WNb₃ (Pm3̄n) by PBEsol => N(E) within ~0.4 eV of EF 1.189 states/eV per atom